DFT results

Formula; Space group; System; Functional; Remark; Result
ordered WS1.25Se0.75; Cm; -; PBE+D3(BJ); -; "shortest W nearest-neighbour distance 2.398 Å; d_max from W to its first coordination shell 2.530 Å"
TiWO5; Amm2; +2.4% biaxial strain in the (010) plane, other dimensions held; DFT (PBE); doubtful; shortest W nearest-neighbour distance 1.831 Å
SnWO5; Cm; -; DFT (r2SCAN); -; "shortest W nearest-neighbour distance 1.798 Å; d_max from W to its first coordination shell 2.276 Å"
WGeSi; Cm; -; DFT (LDA); -; "shortest W nearest-neighbour distance 2.549 Å; d_max from W to its first coordination shell 2.727 Å"
WMoTe4; P21/m; -; PBE+D3(BJ); -; "shortest W nearest-neighbour distance 2.716 Å; d_max from W to its first coordination shell 2.848 Å"
ordered WSe0.25S1.75; Cm; -; PBE+D3(BJ); -; "shortest W nearest-neighbour distance 2.401 Å; d_max from W to its first coordination shell 2.531 Å"
WGeSiO6; P2; -; rev-vdW-DF2; -; "shortest W nearest-neighbour distance 1.751 Å; d_max from W to its first coordination shell 1.847 Å"